First-principles data

Calculations on the complex formed by Te on a lattice site and S on a lattice site (TeSi–SSi) in diamond cubic Si (net magnetization 1 μB (q = +1), 0 μB (q = 0)) with DD-r2SCAN (remark: depends on the cell's size; such values missed their lab check) yield a Franck–Condon relaxation energy in charge state +1 after a vertical transition from charge state 0 of 0.01 eV, a S_HR in charge state +1, from the geometry of charge state 0 of 0.60, an effective phonon frequency ħΩ for charge state +1 in the +1/0 configuration coordinate diagram of 20 meV, a Franck–Condon relaxation energy in charge state 0 after a vertical transition from charge state +1 of 0.01 eV, a S_HR in charge state 0, from the geometry of charge state +1 of 0.57 and an effective phonon frequency ħΩ for charge state 0 in the +1/0 configuration coordinate diagram of 19 meV.